AM05 gives Ag4CuIn [P3m1] a calculated Eg of 0.00 eV. LDA gives the (101) surface of Ti5GeSb2 [I4/mcm] (11.5 Å film) a calculated Eg of 0.00 eV. PBEsol predicts that K1 Sm1 Te2 [#166] has a calculated Eg of 0.00 eV. HSE06 gives In2 O1 Sc4 [#139] a calculated Eg of 0.00 eV.